First-principles data

| Crystal | Case | Theory | Remark | Result |
|---|---|---|---|---|
| Mo(110) (clean surface) | surface Mo atom (bonded to 10 Mo, and to Cl and Ta of the adsorbate; 0.1 Å above the adsorbate-free surface's top heavy atom; one of 2 alike) beside the adsorbed product of the step TaCl5 → TaCl4* + Cl*, coverage 0.89 × 10¹⁴ cm⁻² | r²SCAN on r²SCAN+rVV10 geometries | the product may have lower forms | atoms-in-molecules (AIM) charge on Mo in the ground state 0.20 e; QTAIM charge of Mo in the presence of the core hole, including the hole's charge -0.24 e; range (max − min) of Mo 3d5/2 shifts over like atoms in the initial-state approximation 0.05 eV |
| wurtzite AlN with Sc on 50% of the cation sites | stress-free, one quasi-random Al24Sc24N48 cell, single domain | r²SCAN+rVV10 | - | clamped-ion piezoelectric stress constant e33 -0.36 C/m²; e33, ionic part 4.31 C/m²; clamped-ion C33 317 GPa |
| clean monoclinic ZrO2(-111) | ordered monolayer of the carboxylic acid C9H18O2 (R-COOH → RCOO* + H*, R = octyl, H* on a surface anion) | optB88-vdW on rev-vdW-DF2 geometries | not checked against measurements; a small difference, which magnifies errors | energy change per molecule added on taking the packing density from 2.25 to 4.51 per nm² (negative if energy is released) -2.4 eV |
| low-density amorphous InGaZnO4 (5.53 g/cm³) | Zn atom (bonded to 4 O; 2.40 Å from the defect) at interstitial H (charge -1; as a hydroxyl; nearest metals Zn at 2.4 Å, Zn at 2.5 Å, Zn at 2.6 Å, In at 3.3 Å and Ga at 3.4 Å) | HSE06 on r²SCAN geometries | such values missed their lab check; a learned potential made the glass; it may ionize in a larger cell; metals trap two of the electrons, and in HSE06 such forms are almost never as stable as charge +1; includes a lasting rearrangement of the glass; the sign means little, as η is near 1 | electric quadrupole interaction constant C_Q(⁶⁷Zn) -14.4 MHz |